Calculated properties

* amorphous InGaZnO₄ quenched at 270 K/ps, O atom (bonded to 1 In and 3 Zn at 1.91 to 2.30 Å), sample 4, generated by quenching, no defect introduced: r2SCAN with semicore states (remark: such values missed their lab check; a learned potential made the glass) ¹⁷O NMR quadrupolar coupling parameter C_Q 3.51 MHz